monoclinic Cu₁₇S₈ in P2, (114) face
functional: r²SCAN
surface energy σ: 0.29 J m⁻²

Ti3Ru2Pb2 in I4/mmm, (001) surface
functional: r²SCAN
surface energy σ: 0.17 J m⁻²

LaYSe2F2 in R-3m, (01-18) surface
functional: r²SCAN+rVV10
surface energy σ: 0.77 J m⁻²

tetragonal zinc silicon diarsenide in P4̄2c, (100) face
functional: r²SCAN
surface energy σ: 0.91 J m⁻²